Formula, Case, Method, Remark, Result
Ca-substituted m-phase Hf0.5Zr0.5O2 (P21/c) with a Ca cation fraction of 3.12% and a compensating O-vacancy fraction of 1.56%, "+2% biaxial strain relative to the polar phase's (111) plane, lowest-energy orientation for this phase, one Zr16Hf15CaO63 SQS cell", DFT-r2SCAN, not checked against measurements, "mean static permittivity (at fixed strain) 19.9; static permittivity normal to the film (at fixed strain, with its long axis at about 55° to the film's normal, its twofold axis at about 55° to the film's normal and the normal within its obtuse angle) 20.9; mean optical permittivity 4.78; lowest principal static permittivity (at fixed strain) 16.6; middle principal static permittivity (at fixed strain) 21.3; highest principal static permittivity (at fixed strain) 21.8"
P21/c monoclinic ZrO2 with 6.25% La and 6.25% Y cation-site substitution and 3.12% compensating O-site vacancies, "fully relaxed, single Zr28La2Y2O62 SQS", DFT-PBEsol, -, mean static permittivity (at fixed strain) 21.2; lowest principal static permittivity (at fixed strain) 18.3; middle principal static permittivity (at fixed strain) 21.7; highest principal static permittivity (at fixed strain) 23.6